formula  symmetry  theory  ΔH_f [eV/atom]
Ni₃AgCu₄  No. 10  PET-OMat-S (machine-learned potential)  0.09